First-principles data

1. tetragonal RuU2C2 in I4/mmm, no. 139: r2SCAN meta-GGA colour CIELAB (L*) 78, colour CIELAB (a*) 0.00, colour CIELAB (b*) 0.00, colour CIELAB (C*) 0.00
2. trigonal Sn6CaBa2 in P-3m1, no. 164: r2SCAN meta-GGA colour CIELAB (L*) 81, colour CIELAB (a*) -1, colour CIELAB (b*) -1, colour CIELAB (C*) 2
3. cubic RhMgTe in F-43m, no. 216: r2SCAN meta-GGA colour CIELAB (L*) 57, colour CIELAB (a*) 1, colour CIELAB (b*) -1, colour CIELAB (C*) 1
4. tetragonal Sr8P5Se in I-4, no. 82: r2SCAN+rVV10 colour CIELAB (L*) 56, colour CIELAB (a*) 0.00, colour CIELAB (b*) -15, colour CIELAB (C*) 15
5. hexagonal Zn3Ru2La in P6/mmm, no. 191: r2SCAN meta-GGA colour CIELAB (L*) 84, colour CIELAB (a*) 4, colour CIELAB (b*) 5, colour CIELAB (C*) 6
6. Sc4NiAl12 in Im-3m: r2SCAN meta-GGA colour CIELAB (L*) 82, colour CIELAB (a*) -1, colour CIELAB (b*) 3, colour CIELAB (C*) 3
7. tetragonal Sn3Au4PdSr2 in P-4m2, no. 115: r2SCAN meta-GGA colour CIELAB (L*) 80, colour CIELAB (a*) -1, colour CIELAB (b*) 1, colour CIELAB (C*) 2
8. tetragonal Zn2Rh4ZrSi in P4/mmm, no. 123: r2SCAN meta-GGA colour CIELAB (L*) 77, colour CIELAB (a*) -1, colour CIELAB (b*) -2, colour CIELAB (C*) 2
9. BaGa12Ge4 in Im-3: r2SCAN meta-GGA colour CIELAB (L*) 85, colour CIELAB (a*) 1, colour CIELAB (b*) -1, colour CIELAB (C*) 1
10. tetragonal In4ZnAu3Ba2 in P-4m2, no. 115: r2SCAN meta-GGA colour CIELAB (L*) 85, colour CIELAB (a*) -2, colour CIELAB (b*) 14, colour CIELAB (C*) 14
11. orthorhombic CuBa2Si in Amm2, no. 38: r2SCAN meta-GGA colour CIELAB (L*) 72, colour CIELAB (a*) 0.00, colour CIELAB (b*) 0.00, colour CIELAB (C*) 0.00
12. rhombohedral Pt3RhBa8 in R-3m, no. 166: r2SCAN+rVV10 colour CIELAB (L*) 68, colour CIELAB (a*) -7, colour CIELAB (b*) 13, colour CIELAB (C*) 14
13. tetragonal Al4Cu3PtLa2 in P-4m2, no. 115: r2SCAN meta-GGA colour CIELAB (L*) 78, colour CIELAB (a*) 1, colour CIELAB (b*) 1, colour CIELAB (C*) 2
14. orthorhombic CdNi4P3 in Imm2, no. 44: r2SCAN meta-GGA colour CIELAB (L*) 78, colour CIELAB (a*) -2, colour CIELAB (b*) 5, colour CIELAB (C*) 5
15. MgIr4Ga3 in R-3m: r2SCAN meta-GGA colour CIELAB (L*) 74, colour CIELAB (a*) 1, colour CIELAB (b*) 1, colour CIELAB (C*) 2
16. tetragonal GaNi3Y2Ge4 in P-4m2, no. 115: r2SCAN meta-GGA colour CIELAB (L*) 76, colour CIELAB (a*) 0.00, colour CIELAB (b*) 3, colour CIELAB (C*) 3
17. hexagonal Nb4C2AsP in P-6m2, no. 187: r2SCAN meta-GGA colour CIELAB (L*) 77, colour CIELAB (a*) 1, colour CIELAB (b*) 5, colour CIELAB (C*) 5
18. tetragonal Mn5CrV4 in P4/mmm, no. 123: r2SCAN meta-GGA colour CIELAB (L*) 74, colour CIELAB (a*) 3, colour CIELAB (b*) 0.00, colour CIELAB (C*) 3
19. beta-Ga2Au7: r2SCAN meta-GGA colour CIELAB (L*) 86, colour CIELAB (a*) 1, colour CIELAB (b*) 5, colour CIELAB (C*) 5
20. LaAc3N4 in Cmmm: r2SCAN meta-GGA colour CIELAB (L*) 53, colour CIELAB (a*) 1, colour CIELAB (b*) 1, colour CIELAB (C*) 1
21. rhombohedral GaTa2C in R-3m, no. 166: r2SCAN meta-GGA colour CIELAB (L*) 75, colour CIELAB (a*) -1, colour CIELAB (b*) 3, colour CIELAB (C*) 3
22. monoclinic Sc6Se5S in C2/m, no. 12: r2SCAN meta-GGA colour CIELAB (L*) 72, colour CIELAB (a*) -1, colour CIELAB (b*) 46, colour CIELAB (C*) 46
23. tetragonal SnPt4Ca2Ge3 in P-4m2, no. 115: r2SCAN meta-GGA colour CIELAB (L*) 82, colour CIELAB (a*) -1, colour CIELAB (b*) 15, colour CIELAB (C*) 15
24. Y3Mg3Zn2Ga in P-62m: r2SCAN meta-GGA colour CIELAB (L*) 83, colour CIELAB (a*) -1, colour CIELAB (b*) 4, colour CIELAB (C*) 4
25. Mg7Ag in I4/mmm: r2SCAN meta-GGA colour CIELAB (L*) 96, colour CIELAB (a*) 0.00, colour CIELAB (b*) 0.00, colour CIELAB (C*) 0.00
26. V6IrPd in Pm-3: r2SCAN meta-GGA colour CIELAB (L*) 85, colour CIELAB (a*) 0.00, colour CIELAB (b*) 4, colour CIELAB (C*) 4
27. tetragonal GaTaRh2 in I4/mmm, no. 139: r2SCAN meta-GGA colour CIELAB (L*) 77, colour CIELAB (a*) -1, colour CIELAB (b*) -1, colour CIELAB (C*) 2
28. tetragonal GaZnCu4TiSc in P4/mmm, no. 123: r2SCAN meta-GGA colour CIELAB (L*) 70, colour CIELAB (a*) 5, colour CIELAB (b*) 3, colour CIELAB (C*) 6
29. hexagonal Cu2Mg3Ca in P6/mmm, no. 191: r2SCAN meta-GGA colour CIELAB (L*) 91, colour CIELAB (a*) -3, colour CIELAB (b*) 5, colour CIELAB (C*) 6
30. Zr2GeSiTe2 in P-4m2: r2SCAN+rVV10 colour CIELAB (L*) 70, colour CIELAB (a*) -2, colour CIELAB (b*) -3, colour CIELAB (C*) 4
31. tetragonal FeMn2Ta3 in P4/mmm, no. 123: r2SCAN meta-GGA colour CIELAB (L*) 80, colour CIELAB (a*) -1, colour CIELAB (b*) -1, colour CIELAB (C*) 1
32. orthorhombic Ag2RuLa5 in Pbam, no. 55: r2SCAN meta-GGA colour CIELAB (L*) 80, colour CIELAB (a*) -1, colour CIELAB (b*) 8, colour CIELAB (C*) 8